Calculated properties

Crystal  Space group  Method  Seebeck coefficient S (undoped, DOS scattering, 300 K) [μV K⁻¹]  Seebeck coefficient S (undoped, DOS scattering, 600 K) [μV K⁻¹]  Seebeck coefficient S (undoped, DOS scattering, 900 K) [μV K⁻¹]
SrMgGe  Pnma  HSE06 with spin–orbit coupling  -318  -155  -57